Simulation summary

Crystal; Space group; Case; Functional; Energy gap E_g from HSE06 with a mixing parameter of 5% [eV]
Li3LaAs2; P-3m1; share: 5; HSE06 with 5% exact exchange; 0.57